Simulation summary

Compound	System	Method	Remark	Dopant or impurity segregation energy, bulk W substitutional site as zero (negative if trapped) [eV]
W Σ7 (321)[$\bar{1}$11] symmetric tilt GB (bcc) containing Ni	substituting on the most open W site, one solute atom per 0.94 nm²	DFT (r2SCAN)	this method missed its lab check	-0.14